r2SCAN+rVV10 run on tetraphosphorus hexasulfide (P4S6) (P21/c, No. 14) finished: volume = 23.5 Å³/atom
r2SCAN run on BaNi2SnSb (P4/nmm, No. 129) finished: permittivity at 633 nm (ε1) = -3.3, permittivity at 633 nm (ε2) = 9.1
r2SCAN run on V4ZnAsN2 (P-6m2, No. 187) finished: field gradient Vzz (Zn) = -8.47 ×10²¹ V/m², field gradient's asymmetry (Zn) = 0.04, quadrupole coupling size (Zn) = 25.0 MHz, highest NQR line (Zn) = 7.50 MHz, field gradient Vzz (As) = -11.1 ×10²¹ V/m², field gradient's asymmetry (As) = 0.15
r2SCAN run on Ba2MgTaO6 (Fm-3m) finished: nearest neighbours (Ta–O) = 1.99 Å, nearest neighbours (Mg–O) = 2.11 Å, nearest neighbours (Ba–O) = 2.90 Å